Calculated properties

According to PBEsol, interstitial O in Y3TaN4 [Cmmm] has an E_bind (single O interstitial) of 1.72 eV, a relaxation volume Ω_rel of an interstitial oxygen atom of 12.6 Å3 and a net spin moment change of the simulation cell after inserting one oxygen atom of 0.00 μB.
According to PBEsol, W2C [Pbcn] has a rigidity modulus of 180 GPa and a tensile modulus of 462 GPa. Experiment gives W2C (phase not stated) a Young's modulus of 420 GPa (293 K).